Computed values

| Crystal | System | Theory | Remark | Result |
|---|---|---|---|---|
| non-crystalline In–Ga–Zn oxide with [In]:[Ga]:[Zn] = 2:3:1 | O atom (bonded to 4 In; 2.95 Å from the defect) at an O vacancy holding two H (charge +2; as one H on metal and a hydroxyl; the missing O was bonded to 1 In and 2 Ga; nearest metals Ga at 1.9 Å, In at 1.9 Å, Ga at 3.1 Å, Ga at 3.2 Å and Ga at 3.6 Å) | HSE06 on r2SCAN geometries | such values missed their lab check; a learned potential made the glass; includes a lasting rearrangement of the glass | ¹⁷O C_Q 1.84 MHz |
| amorphous Ga-Zn oxide (Ga:Zn = 5:1) | O atom (bonded to 3 Ga; 2.77 Å from the defect) at an O vacancy holding one H (charge +1; as H on metal; the missing O was bonded to 3 Ga; nearest metals Ga at 1.9 Å, Ga at 2.0 Å, Ga at 2.1 Å, Ga at 3.0 Å and Ga at 3.5 Å) | LAK on r2SCAN geometries | such values missed their lab check; a learned potential made the glass | ¹⁷O C_Q 4.72 MHz |
| amorphous ternary oxide containing gallium and zinc in a mole ratio of 2 to 1 | O atom (bonded to 2 Ga and 1 Zn; 3.14 Å from the defect) at interstitial H (charge -1; as H on metal; nearest metals Ga at 1.6 Å, Zn at 2.1 Å, Zn at 2.8 Å, Ga at 2.9 Å and Zn at 3.5 Å) | HSE06 on r2SCAN geometries | such values missed their lab check; a learned potential made the glass; usually not the lowest form at this charge; includes a lasting rearrangement of the glass | ¹⁷O C_Q 5.43 MHz |
| amorphous ternary oxide containing indium and gallium in a mole ratio of 1 to 5 | O atom (bonded to 2 In and 2 Ga; 3.36 Å from the defect) at interstitial H (charge -1; as H on metal; nearest metals Ga at 1.5 Å, In at 2.3 Å, Ga at 2.3 Å, Ga at 3.5 Å and Ga at 3.5 Å) | LAK on r2SCAN geometries | such values missed their lab check; a learned potential made the glass; usually not the lowest form at this charge; includes a lasting rearrangement of the glass | ¹⁷O C_Q 2.23 MHz |
| amorphous ternary oxide containing indium and gallium in a mole ratio of 1 to 2 | O atom (bonded to 3 In and 1 Ga at 1.93 to 2.37 Å), defect-free, melt-quenched sample 4 | HSE06 on r2SCAN geometries | such values missed their lab check; a learned potential made the glass | ¹⁷O C_Q 2.64 MHz |
| amorphous ternary oxide containing indium and gallium in a mole ratio of 2 to 1 | O atom (bonded to 3 In and 1 Ga at 1.82 to 2.47 Å), defect-free, melt-quenched sample 7 | r2SCAN meta-GGA | such values missed their lab check; a learned potential made the glass | ¹⁷O C_Q -3.43 MHz; quadrupolar asymmetry 0.73 |
| amorphous ternary oxide containing indium and zinc in a mole ratio of 5 to 1 | O atom (bonded to 2 In and 2 Zn; 2.91 Å from the defect) at an O vacancy holding two H (charge 0; as two H on metals; the missing O was bonded to 2 In and 1 Zn; nearest metals Zn at 1.9 Å, In at 2.2 Å, In at 2.4 Å, Zn at 3.2 Å and In at 3.4 Å) | HSE06 on r2SCAN geometries | such values missed their lab check; a learned potential made the glass; the structure isn't a minimum in HSE06; the sign means little, as η is near 1 | ¹⁷O C_Q 3.52 MHz |
| non-crystalline In–Ga–Zn oxide with [In]:[Ga]:[Zn] = 2:1:3 | O atom (bonded to 3 In and 1 Zn; 3.64 Å from the defect) at an O vacancy (charge +2; the missing O was bonded to 3 In and 1 Zn; nearest metals In at 2.2 Å, Zn at 2.4 Å, In at 2.4 Å, In at 2.5 Å and Zn at 2.8 Å) | r2SCAN meta-GGA | such values missed their lab check; a learned potential made the glass | ¹⁷O C_Q 2.90 MHz; quadrupolar asymmetry 0.36 |
| amorphous Ga-Zn oxide (Ga:Zn = 1:1) | O atom (bonded to 2 Ga and 1 Zn at 1.83 to 1.92 Å), defect-free, quenched sample 7 | r2SCAN meta-GGA | such values missed their lab check; a learned potential made the glass; the sign means little, as η is near 1 | ¹⁷O C_Q 4.22 MHz; quadrupolar asymmetry 0.97 |
| amorphous InGaZnO4 | O atom (bonded to 2 Ga and 2 Zn; 2.77 Å from the defect) at an O vacancy holding one H (charge -1; as H on metal; the missing O was bonded to 1 In and 2 Ga; nearest metals Ga at 1.7 Å, Ga at 1.8 Å, In at 2.4 Å, Zn at 2.8 Å and Zn at 3.2 Å) | HSE06 on r2SCAN geometries | such values missed their lab check; a learned potential made the glass; metals trap two of the electrons, and in HSE06 such forms are almost never as stable as charge +1 | ¹⁷O C_Q -4.22 MHz |
| non-crystalline In–Ga–Zn oxide with [In]:[Ga]:[Zn] = 1:4:1 | O atom (bonded to 1 In and 2 Ga; 2.66 Å from the defect) at an O vacancy (charge +2; the missing O was bonded to 1 In, 1 Ga and 1 Zn; nearest metals Ga at 2.4 Å, Zn at 2.6 Å, In at 2.6 Å, Ga at 2.8 Å and Ga at 2.9 Å) | HSE06 on r2SCAN geometries | such values missed their lab check; a learned potential made the glass | ¹⁷O C_Q 5.68 MHz |
| amorphous In-Zn oxide (In:Zn = 2:1) | O atom (bonded to 3 In and 1 Zn at 2.07 to 2.14 Å), defect-free, quenched sample 6 | HSE06 on r2SCAN geometries | such values missed their lab check; a learned potential made the glass | ¹⁷O C_Q 3.43 MHz |
| amorphous In-Ga-Zn oxide (In:Ga:Zn = 3:2:1) | O atom (bonded to 2 In and 1 Ga; 2.84 Å from the defect) at an O vacancy holding one H (charge -1; as H on metal; the missing O was bonded to 2 In and 2 Ga; nearest metals Ga at 1.6 Å, Ga at 1.7 Å, In at 2.5 Å, In at 2.9 Å and In at 3.5 Å) | r2SCAN meta-GGA | such values missed their lab check; a learned potential made the glass; metals trap two of the electrons, and in HSE06 such forms are almost never as stable as charge +1; includes a lasting rearrangement of the glass | ¹⁷O C_Q 3.61 MHz; quadrupolar asymmetry 0.36 |
| non-crystalline In–Ga–Zn oxide with [In]:[Ga]:[Zn] = 1:3:2 | O atom (bonded to 1 In and 2 Zn; 2.23 Å from the defect) at interstitial H (charge -1; as a hydroxyl; nearest metals Ga at 2.4 Å, Ga at 2.7 Å, Ga at 2.7 Å, Zn at 2.7 Å and Zn at 2.7 Å) | r2SCAN meta-GGA | such values missed their lab check; a learned potential made the glass; metals trap two of the electrons, and in HSE06 such forms are almost never as stable as charge +1; includes a lasting rearrangement of the glass | ¹⁷O C_Q -2.31 MHz; quadrupolar asymmetry 0.32 |
| amorphous In-Zn oxide (In:Zn = 1:5) | O atom (bonded to 4 Zn; 3.54 Å from the defect) at an O vacancy holding one H (charge +1; as H on metal; the missing O was bonded to 4 Zn; nearest metals Zn at 1.9 Å, Zn at 1.9 Å, Zn at 2.1 Å, Zn at 2.6 Å and Zn at 3.2 Å) | r2SCAN meta-GGA | such values missed their lab check; a learned potential made the glass | ¹⁷O C_Q -3.31 MHz; quadrupolar asymmetry 0.26 |
| amorphous ternary oxide containing indium and gallium in a mole ratio of 1 to 1 | O atom (bonded to 1 In and 2 Ga; 3.35 Å from the defect) at an O vacancy (charge 0; the missing O was bonded to 2 In and 1 Ga; nearest metals Ga at 1.6 Å, In at 2.0 Å, In at 2.3 Å, In at 3.6 Å and In at 3.7 Å) | HSE06 on r2SCAN geometries | such values missed their lab check; a learned potential made the glass | ¹⁷O C_Q 5.17 MHz |